HSE gives chalcopyrite AgGaSe2 (I-42d) a mean electron mass of 0.12 electron masses.
HLE17 predicts that PbTa2O6 (P4/mmm) (remark: doubtful) has a mean electron mass of 0.50 electron masses.
GGA-PBEsol gives monoclinic Ga2S3 (Cc) a mean electron mass of 0.22 electron masses.
r²SCAN predicts that NaSr2Fe2N3 (C2/c) has a mean electron mass of 1.41 electron masses.
HSE predicts that Ge2H12B2N2 (P21/c) has a mean electron mass of 0.73 electron masses.
rVV10 gives C12F8N4S2 (C2/m) (remark: doubtful) a mean electron mass of 1.93 electron masses.
LDA gives Ge2N2O (Imm2) (-1% isotropic strain within the (100) plane) a mean electron mass of 0.36 electron masses.
GLLB-SC gives Mg2PbH6 (P-31m) a mean electron mass of 0.37 electron masses.